DFT (LDA) run on P1 Ti1 in P63/mmc finished: electronic density of states near the Fermi level (within about 0.4 eV) = 0.845 states/eV per atom, largest atomic spin magnetic moment = 0.000 Bohr magnetons
r2SCAN+rVV10 run on Mo3AlC2 in P63/mmc, +2.4% biaxial strain in the (0001) plane, other dimensions held finished: electronic density of states near the Fermi level (within about 0.4 eV) = 0.721 states/eV per atom
AM05 run on Te in C2/m, at 4 GPa finished: electronic density of states near the Fermi level (within about 0.4 eV) = 0.545 states/eV per atom, relative enthalpy ΔH vs. the Pm-3m polymorph = -22.00 meV per atom
r2SCAN+rVV10 run on O4 Ta1 V1 in P-421m, no spin finished: electronic density of states near the Fermi level (within about 0.4 eV) = 0.723 states/eV per atom
PBEsol+D3 run on Ba4BiAsSb2O12 in I4/mmm finished: electronic density of states near the Fermi level (within about 0.4 eV) = 0.075 states/eV per atom
PBE+D3(BJ) run on Ge2 Se8 Sn1 Zr1 in Pmm2, at 2 GPa finished: electronic density of states near the Fermi level (within about 0.4 eV) = 0.452 states/eV per atom
DFT (LDA) run on MnCoNi in I4mm finished: electronic density of states near the Fermi level (within about 0.4 eV) = 1.306 states/eV per atom, largest atomic spin magnetic moment = 1.869 Bohr magnetons
DFT-PBE run on Au1 Cu1 Sn2 in P3m1 finished: electronic density of states near the Fermi level (within about 0.4 eV) = 0.349 states/eV per atom